crystal; space group; theory; result
C9H6BrClS; #14; r²SCAN+rVV10; "magnitude of e²qQ/h at the Br site 525 MHz; max. NQR freq. (Br) 263 MHz; zz component of the Cl electric-field-gradient tensor in its principal axis system 34.6 ×10²¹ V/m²; EFG asymmetry (Cl) 0.10; magnitude of e²qQ/h at the Cl site 68.3 MHz; max. NQR freq. (Cl) 34.2 MHz"
KPbVBr6; #163; r²SCAN+U+rVV10; "magnitude of e²qQ/h at the Br site 128 MHz; max. NQR freq. (Br) 71.8 MHz"
Cu2AsSeS2; #36; r2SCAN meta-GGA; "magnitude of e²qQ/h at the S site 20.8 MHz; max. NQR freq. (S) 10.5 MHz"
NaBi(CO3)2; #26; r2SCAN meta-GGA; "magnitude of e²qQ/h at the Bi site 57.6 MHz; max. NQR freq. (Bi) 9.42 MHz"
NaCuPuCl6; #163; r²SCAN+U+rVV10; "magnitude of e²qQ/h at the Cu site 6.12 MHz; max. NQR freq. (Cu) 3.32 MHz; zz component of the Cl electric-field-gradient tensor in its principal axis system -6.05 ×10²¹ V/m²; EFG asymmetry (Cl) 0.48; magnitude of e²qQ/h at the Cl site 12.0 MHz; max. NQR freq. (Cl) 6.20 MHz"
Sc2MgZn3; #123; r2SCAN meta-GGA; "magnitude of e²qQ/h at the Mg site 3.68 MHz; max. NQR freq. (Mg) 1.10 MHz"
Ge2Sb2Se5; #164; r²SCAN+rVV10; "magnitude of e²qQ/h at the Sb site 20.4 MHz; max. NQR freq. (Sb) 6.13 MHz"
Ca2Pd5Zn4; Fmmm; r2SCAN meta-GGA; "magnitude of e²qQ/h at the Zn site 21.8 MHz; max. NQR freq. (Zn) 6.39 MHz"
Li3SbSe3; #161; r2SCAN meta-GGA; "magnitude of e²qQ/h at the Sb site 301 MHz; max. NQR freq. (Sb) 90.3 MHz; zz component of the Se electric-field-gradient tensor in its principal axis system 30.6 ×10²¹ V/m²; EFG asymmetry (Se) 0.12"
SrMg2As2; P-3m1; r²SCAN+rVV10; "magnitude of e²qQ/h at the Mg site 0.767 MHz; max. NQR freq. (Mg) 0.230 MHz; zz component of the As electric-field-gradient tensor in its principal axis system 0.32 ×10²¹ V/m²; EFG asymmetry (As) 0.00; magnitude of e²qQ/h at the As site 2.41 MHz; max. NQR freq. (As) 1.21 MHz"
Cs2RbMo3F12; R-3m; r²SCAN+U; "magnitude of e²qQ/h at the Rb site 19.6 MHz; max. NQR freq. (Rb) 9.82 MHz; zz component of the Mo electric-field-gradient tensor in its principal axis system -12.0 ×10²¹ V/m²; EFG asymmetry (Mo) 0.16; magnitude of e²qQ/h at the Mo site 6.40 MHz; max. NQR freq. (Mo) 1.91 MHz"
La2YbS4; #122; r2SCAN meta-GGA; "magnitude of e²qQ/h at the S site 2.62 MHz; max. NQR freq. (S) 1.45 MHz"
LaNiZn2Al; Imm2; r2SCAN meta-GGA; "magnitude of e²qQ/h at the Ni site 7.30 MHz; max. NQR freq. (Ni) 3.66 MHz; zz component of the Al electric-field-gradient tensor in its principal axis system -1.43 ×10²¹ V/m²; EFG asymmetry (Al) 0.83; magnitude of e²qQ/h at the Al site 5.08 MHz; max. NQR freq. (Al) 1.38 MHz"
KNaBeCl4; P21/m; r²SCAN+rVV10; "magnitude of e²qQ/h at the Na site 1.02 MHz; max. NQR freq. (Na) 0.542 MHz; zz component of the Be electric-field-gradient tensor in its principal axis system -0.05 ×10²¹ V/m²; EFG asymmetry (Be) 0.19; magnitude of e²qQ/h at the Be site 0.064 MHz; max. NQR freq. (Be) 0.032 MHz"
Sr2GaBi5; #107; r²SCAN+rVV10; "magnitude of e²qQ/h at the Ga site 5.99 MHz; max. NQR freq. (Ga) 2.99 MHz"
RbLiTlCl3; #11; r²SCAN+rVV10; "magnitude of e²qQ/h at the Li site 0.066 MHz; max. NQR freq. (Li) 0.036 MHz; zz component of the Tl electric-field-gradient tensor in its principal axis system -6.97 ×10²¹ V/m²; EFG asymmetry (Tl) 0.59"
SrScO(AsO4); #15; r2SCAN meta-GGA; "magnitude of e²qQ/h at the Sc site 69.4 MHz; max. NQR freq. (Sc) 14.8 MHz; zz component of the As electric-field-gradient tensor in its principal axis system 1.73 ×10²¹ V/m²; EFG asymmetry (As) 0.53; magnitude of e²qQ/h at the As site 13.0 MHz; max. NQR freq. (As) 6.78 MHz"
Hf3Ni2Cu; #65; r2SCAN meta-GGA; "magnitude of e²qQ/h at the Cu site 4.68 MHz; max. NQR freq. (Cu) 2.49 MHz"
Sc2MoRh9; #123; r2SCAN meta-GGA; "magnitude of e²qQ/h at the Mo site 0.256 MHz; max. NQR freq. (Mo) 0.077 MHz"
YRh2Cu3; #191; r2SCAN meta-GGA; "magnitude of e²qQ/h at the Cu site 23.8 MHz; max. NQR freq. (Cu) 12.0 MHz"
CuAuSe2S2; #11; r2SCAN meta-GGA; "magnitude of e²qQ/h at the S site 30.3 MHz; max. NQR freq. (S) 16.8 MHz"
TaNbGaB; #164; r2SCAN meta-GGA; "magnitude of e²qQ/h at the Nb site 29.7 MHz; max. NQR freq. (Nb) 4.95 MHz; zz component of the Ga electric-field-gradient tensor in its principal axis system -13.6 ×10²¹ V/m²; EFG asymmetry (Ga) 0.00; magnitude of e²qQ/h at the Ga site 56.1 MHz; max. NQR freq. (Ga) 28.0 MHz"
Ti2Co2Sn; #65; r2SCAN meta-GGA; "magnitude of e²qQ/h at the Co site 70.1 MHz; max. NQR freq. (Co) 15.0 MHz; zz component of the Sn electric-field-gradient tensor in its principal axis system -23.4 ×10²¹ V/m²; EFG asymmetry (Sn) 0.44"
Ba2CuCr2F14; C2/c; r²SCAN+U; "magnitude of e²qQ/h at the Cu site 85.3 MHz; max. NQR freq. (Cu) 45.9 MHz; zz component of the Cr electric-field-gradient tensor in its principal axis system -8.58 ×10²¹ V/m²; EFG asymmetry (Cr) 0.16; magnitude of e²qQ/h at the Cr site 31.1 MHz; max. NQR freq. (Cr) 15.6 MHz"